A (11-29) slab of LuHf2Os6 (R-3m) was studied in DFT (r2SCAN), where its surface energy per unit area equals 2.73 J m⁻².

Within r2SCAN+rVV10, the (110) surface of Ba11Bi4Te5 (Cc) (remark: may be polar) is found to have a surface energy per unit area of 0.55 J m⁻².

A (112) slab of PbCdBr4 (I41/a) was studied in r2SCAN+rVV10, where its surface energy per unit area equals 0.27 J m⁻².

The (111) surface of TiTaMo4 (P4/mmm) was studied in DFT (r2SCAN), where its surface energy per unit area equals 3.05 J m⁻².